{"formula": "clean gold (111) surface", "case": "ordered monolayer of the phosphonic acid C11H23O3P (R-PO(OH)2 → RPO3H* + ½ H2, R = undec-10-enyl), 4.58 molecules per nm², 1 per cell", "xc": "rev-vdW-DF2", "remark": "this kind of calculation missed its lab check; such tilts were far too large; without the herringbone reconstruction", "chain tilt angle from the surface normal [°]": 37}